Simulation summary

insertion MoO2Br2(g) + SiF2(g) → MoO2(SiBrF2)Br(g) by transition-state theory with Eckart tunneling on r²SCAN-D4//ωB97X-D3(BJ) (remark: the same calculation in ωB97M-V missed its lab check on rates; a lower saddle may exist; part of the path wasn't followed, so the barrier may be higher; may be far slower at low pressure) => log10 k at 100 °C (high-pressure limit, k in cm³ molecule⁻¹ s⁻¹) -14.4, log10 k at 200 °C (high-pressure limit, k in cm³ molecule⁻¹ s⁻¹) -14.4, log10 k at 300 °C (high-pressure limit, k in cm³ molecule⁻¹ s⁻¹) -14.4, log10 k at 400 °C (high-pressure limit, k in cm³ molecule⁻¹ s⁻¹) -14.4
vapor-phase SiH2Cl2 addition to WOF4 producing W(SiH2ClO)ClF4 by transition-state theory with Eckart tunneling on CCSD(T)//ωB97X-D3(BJ) (remark: not checked against measurements; may be far slower at low pressure; its basis overbinds saddles with such heavy atoms, so the barrier is probably too low) => log10 k at 100 °C (high-pressure limit, k in cm³ molecule⁻¹ s⁻¹) -27.9, log10 k at 200 °C (high-pressure limit, k in cm³ molecule⁻¹ s⁻¹) -25.1, log10 k at 300 °C (high-pressure limit, k in cm³ molecule⁻¹ s⁻¹) -23.3, log10 k at 400 °C (high-pressure limit, k in cm³ molecule⁻¹ s⁻¹) -22.0
gas-phase oxidative addition MoHCp(CO)2 + NH3 → MoH2(NH2)Cp(CO)2 by transition-state theory with Eckart tunneling on PBE0-D3(BJ)//ωB97X-D3(BJ) (remark: the same calculation in ωB97M-V missed its lab check on rates; may be far slower at low pressure; the pair may be trapped as a complex) => log10 k at 100 °C (high-pressure limit, k in cm³ molecule⁻¹ s⁻¹) -16.8, log10 k at 200 °C (high-pressure limit, k in cm³ molecule⁻¹ s⁻¹) -16.1, log10 k at 300 °C (high-pressure limit, k in cm³ molecule⁻¹ s⁻¹) -15.7, log10 k at 400 °C (high-pressure limit, k in cm³ molecule⁻¹ s⁻¹) -15.3
gas-phase reaction MoOCl4 + cyclo[CH2SiH2CH2SiH2] → MoO(CH2SiH2CH2SiH2Cl)Cl3, second reactant: a molecular model of a carbosilane ring of two Si; surface modeled: a low-k organosilicate by transition-state theory with Eckart tunneling on PW6B95-D3(BJ)//ωB97X-D3(BJ) (ωB97X-V for some structures) (remark: not checked against measurements) => log10 k at 100 °C (high-pressure limit, k in cm³ molecule⁻¹ s⁻¹) -29.2, log10 k at 200 °C (high-pressure limit, k in cm³ molecule⁻¹ s⁻¹) -26.2, log10 k at 300 °C (high-pressure limit, k in cm³ molecule⁻¹ s⁻¹) -24.2, log10 k at 400 °C (high-pressure limit, k in cm³ molecule⁻¹ s⁻¹) -22.8